DFT results

crystal, symmetry, theory, crystal density [g cm⁻³], mean nearest-neighbour (NN) spacing [Å], lattice parameter a [Å], lattice parameter c [Å], mean bond length between the Hf site and its 6 nearest neighbours [Å]
TiHf3Se4Te4, P3m1, PBE+D3(BJ), 7.649, 2.722, 3.745, 25.20, 2.734